DFT results

Formula, Case, Theory, Remark, ∠(Cl–Sn–O)_max [degrees]
gaseous SnCl3(OEt)⁻, "doublet, anion of: trichloro(ethoxo)tin", ωB97X-D3(BJ), -, 99
gaseous SnCl3(OiPr)⁺, "doublet, cation of: trichloro(isopropoxo)tin", ωB97X-D3(BJ), the ion is at best metastable, 103